PET-OMat-S (machine-learned potential) gives TaNb (space group Cmme) a bulk modulus of 177 GPa. AM05 gives lutetium niobate (space group P21/c) a hole mass (harmonic mean over directions) of 0.819 m_e. GGA-PBEsol predicts that RbAg2RhF6 (space group R-3) (-0.8% isotropic strain within the (11-20) plane) (remark: without LO-TO splitting) has a top optical phonon of 504 cm-1. MACE-MPA-0 (machine-learned potential) predicts that La4Ti2MgZnN2 (space group I4/mmm) has a volume of 22.8 Å³/atom. sX-LDA gives CaAuSb (space group P63mc) a density of states within about 0.2 eV of the Fermi level of 0.044 states/eV per atom. WC gives Sr4O2I3Br (space group Cm) a volume of 29.7 Å³/atom. MACE-MPA-0+D3(BJ) (machine-learned potential) gives AlSeH (space group P1) (remark: without LO-TO splitting) a top optical phonon of 4107 cm-1. GGA-PBEsol gives Y2Ni2Ga (space group Immm) (-0.75% isotropic strain within the (001) plane) a lowest optical phonon at the zone centre (negative if imaginary) of 127.6 cm⁻¹.